DFT results

Within r2SCAN+rVV10, Nb2MoO6 (space group P21/c) is found to have a modulus of rigidity of 97 GPa and an E of 259 GPa.
Within r2SCAN+rVV10, Hf5Al3C (space group P6_3/mcm) is found to have a modulus of rigidity of 84 GPa and an E of 205 GPa.
LiSc2O3 (space group Immm) was studied in DFT (r2SCAN), where its modulus of rigidity equals 111 GPa and its E equals 270 GPa.
Within DFT (r2SCAN), ZrTi2Ge (space group P4_2/n) is found to have a modulus of rigidity of 62 GPa and an E of 158 GPa.
GdV2O4 (space group Pnma) was studied in r2SCAN+rVV10, where its modulus of rigidity equals 95 GPa and its E equals 245 GPa.
FePd2Pt2 (space group I4/mmm) was studied in DFT (r2SCAN), where its modulus of rigidity equals 73 GPa and its E equals 196 GPa.
Within DFT (r2SCAN), Hf2Zr6N (space group P-3m1) is found to have a modulus of rigidity of 60 GPa and an E of 152 GPa.
Within DFT (r2SCAN), NaNi3O6 (space group C2/m) is found to have a modulus of rigidity of 43 GPa and an E of 109 GPa.
Ta3C2 (space group Immm) was studied in DFT (r2SCAN), where its modulus of rigidity equals 147 GPa and its E equals 373 GPa.
Sc6FeCu5 (space group Immm) was studied in DFT (r2SCAN), where its modulus of rigidity equals 38 GPa and its E equals 101 GPa.
Within DFT (LDA), AlSbO3 (space group R3m) is found to have a modulus of rigidity of 65 GPa and an E of 167 GPa.
Zr2Ta3Ge4 (space group P2_1/c) was studied in r2SCAN+rVV10, where its modulus of rigidity equals 104 GPa and its E equals 261 GPa.